First-principles data

HSE06 on r²SCAN geometries run on amorphous InGaZnO_x (In/Ga/Zn molar ratio 2/1/3), Zn atom (bonded to 5 O; 2.58 Å from the defect) at interstitial H (charge -1; as a hydroxyl; nearest metals In at 2.3 Å, In at 2.5 Å, Zn at 2.5 Å, Zn at 2.6 Å and Zn at 2.7 Å) (remark: such values missed their lab check; a learned potential made the glass; metals trap two of the electrons, and in HSE06 such forms are almost never as stable as charge +1; the sign means little, as η is near 1) finished: ⁶⁷Zn quadrupole coupling C_Q (eQV_zz/h) = 21.7 MHz